At the HSE level, InHf3Bi5 (P6/mmm, No. 191) shows a calculated band gap of 0.00 eV.
At the GW (G0W0 from r2SCAN) level, C2H3AuClN (P2_1/m, No. 11) shows a calculated band gap of 5.69 eV.
At the N12 level, KIn6 (Pm-3m) (remark: without LO-TO splitting) shows a highest Γ-point phonon frequency of 229 1/cm.
At the GGA-PBEsol level, WIn2OF5 (I4mm, No. 107) (at a pressure of 3 GPa) shows a density of states within about 0.2 eV of the Fermi energy of 0.595 states/eV per atom.